Task: estimate the PET-OMat-S (machine-learned potential) result for Cd2Zn2STe3 (space group Cm).
Answer: atomic volume 30.5 Å3/atom

Task: estimate the r²SCAN-L result for V3W3Mo2 (space group Immm).
Answer: calculated band-gap energy 0.00 eV

Q: What does DFT-r2SCAN give for cubic cesium scandium silver fluoride Cs₂ScAgF₆ (space group Fm3̄m, No. 225)?
A: The calculated min. direct gap is 4.484 eV.

Q: What does DFT-r2SCAN give for K substituting for Sr in Sr2CaPd4In3 (space group C222) (1 in 6)?
A: The a is 6.691 Å, the b is 6.702 Å, the unit cell dimension c is 10.93 Å, the doped-site bond distance d_avg, averaged over the 17 nearest neighbours is 3.631 Å and the relative change in mean atomic volume is 0.115 %.